{"formula": "a free-standing (110) film of 6 cation layers cut from tetragonal (P42/nmc) ZrO2", "case": "indexed on a 3.6 × 3.6 × 5.2 Å cell, 1×2 cell, bare, held to its symmetry", "xc": "r2SCAN+rVV10", "remark": "not checked against measurements; keeps its phase only while its symmetry is held", "surface energy (mean of both faces) [J/m²]": 2.05, "energy relative to the bulk monoclinic (P21/c) phase [meV per cation]": 625.3, "energy above the lowest structure found for this film [meV per cation]": 122, "magnitude of the difference between its faces' vacuum levels [eV]": 0.00}
{"formula": "a free-standing (011) film of 6 cation layers cut from polar orthorhombic (Pca21) HfO2", "case": "polar axis c, with 3 H2O taken up on each face and 1 × (H⁺ taken off on the positive face and H⁺ added on the negative face) per 37 Å² cell", "xc": "LDA on r2SCAN+rVV10 geometries", "remark": "not checked against measurements", "surface energy (mean of both faces, relative to the crystal and free H2O at 0 K) [J/m²]": -0.51, "energy relative to the bulk monoclinic (P21/c) phase and free H2O at 0 K [meV per cation]": -147.8, "energy of the crystal that it was cut from relative to the bulk monoclinic (P21/c) phase [meV per cation]": 48.6, "energy change from the bare film (per cell, taking up H2O, negative if favorable) [eV]": -12.049}